First-principles data

formula, space group, case, functional, remark, isotropic hyperfine coupling constant of ¹⁷⁷Hf [MHz], ¹⁷⁷Hf dipolar HFC A_dip (A∥ = A_iso + 2A_dip) [MHz]
monoclinic HfO2, P2_1/c, "Ca(Hf)–Cu(i) center, charge 0, spin 1/2, about C1 symmetry, nucleus: Hf with 7 O at 2.05 to 2.22 Å and 1 Cu at 2.58 Å, 2.58 Å from the atom with the most spin", DD-PBE0 on HSE06 geometries, hardly checked against measurements for such a metal; the isotropic part lacks core polarization, -5.13, -0.29
HfZrO4, Pc, "F on O's site next to Y on Hf's site, polar orthorhombic phase, Hf and Zr in alternate (001) planes, charge -1, spin 1/2, on the O site with 1 Hf and 2 Zr at a mean 2.11 Å, about C1 symmetry, nucleus: Hf with 7 O at 2.05 to 2.25 Å, 3.23 Å from the atom with the most spin", PBEsol on HSE06 geometries, hardly checked against measurements for such a metal; this charge is never the stable one; the isotropic part lacks core polarization, -3.64, 3.63